Calculated properties

[r2SCAN+rVV10] polar orthorhombic (Pca21) Hf0.5Zr0.5O2 with Mg on 3.12% of the cation sites and compensating vacancies on 1.56% of the O sites, (111) film at -2% biaxial strain, one quasi-random Zr16Hf15MgO63 cell: mean Mg charge state from Bader partitioning, positive for electron loss = 1.77 e, mean Hf charge state from Bader partitioning, positive for electron loss = 2.72 e, mean Zr charge state from Bader partitioning, positive for electron loss = 2.68 e, mean O charge state from Bader partitioning, positive for electron loss = -1.36 e
[r2SCAN+rVV10] HfO2 (polar orthorhombic Pca2₁) doped with Mg on 3.12% of the cation sublattice and charge-balanced by vacancies on 1.56% of O sites, (111) film at 0% biaxial strain, one quasi-random Hf31MgO63 cell: mean Mg charge state from Bader partitioning, positive for electron loss = 1.77 e, mean Hf charge state from Bader partitioning, positive for electron loss = 2.73 e, mean O charge state from Bader partitioning, positive for electron loss = -1.37 e
[r2SCAN+rVV10] vacancy-compensated Mg-doped ZrO2 (monoclinic, P21/c) with 3.12% Mg on cation sites and 1.56% vacancies on O sites, clamped to the polar phase's (001) plane at +1% biaxial strain, in its own lowest orientation, one quasi-random Zr31MgO63 cell: mean Mg charge state from Bader partitioning, positive for electron loss = 1.77 e, mean Zr charge state from Bader partitioning, positive for electron loss = 2.68 e, mean O charge state from Bader partitioning, positive for electron loss = -1.35 e